Crystal  Space group  Method  Root mean square Fermi velocity [10⁵ m/s]  Intraband plasma frequency for a-axis polarisation [eV]  Plasma frequency ωp along b [eV]  Plasma energy along the c direction [eV]
monoclinic Cu2 P3 Sc2  C2/m, monoclinic  DFT (r2SCAN)  3.48  1.03  1.53  1.22
tetragonal Li1 Ni3 Y4  I4/mmm, tetragonal  DFT (r2SCAN)  4.14  4.23  4.23  3.51
Ti₂GaC MAX phase  P6₃/mmc, hexagonal  DFT (r2SCAN)  4.97  4.54  4.54  1.96
trigonal Al2 Si2 Y1  P3̄m1, trigonal  DFT (r2SCAN)  7.66  5.73  5.73  1.68
cubic Al1 Li2 Pd1  F4̄3m, cubic  DFT (r2SCAN)  9.46  7.64  7.64  7.64